Computed values

PBEsol run on BaAlSiH (space group P3m1), -2.4% uniaxial strain along [0001] finished: compression modulus = 56 GPa
PET-MAD-S 1.6 (machine-learned potential) run on W2MoN3 (space group No. 187) finished: compression modulus = 320 GPa